{"compound": "interstitial O in amorphous InGaZnO4 (cooled at 3 K/ps)", "system": "at a site where it rests at charge 0 as a peroxide ion, with O bonded to Ga at 2.06 Å, In at 2.37 Å, In at 2.44 Å, and O bonded to Ga at 1.86 Å, In at 2.44 Å, Fermi level at the conduction band minimum, against ½O2", "method": "DD-PBE0", "remark": "a learned potential made the glass; not checked against measurements, and a related check on crystals missed; a single hole may be bound too weakly; one site in one model", "formation energy (charge -1) [eV]": -0.05}
{"compound": "low-cristobalite SiO2 (101) facet terminated by single silanols at 4.9/nm²", "system": "C atom (in C3H9OSi; bonded to 3 H and O) of the adsorbed product of the step O-SiMe3* + H2O2 → O-SiMe2(OMe)* + H2O (earlier: SiMe3(NMe2) binds at O-H and loses NMe2 as HNMe2), θ = 0.61 nm⁻²", "method": "HSE06 ΔSCF on r²SCAN+rVV10 geometries", "remark": "its lab check passed, but had no case like this; the product may have lower forms", "core-level C 1s binding energy (from the vacuum level of the adsorbate-free surface, calibrated to one measured line) [eV]": 292.25}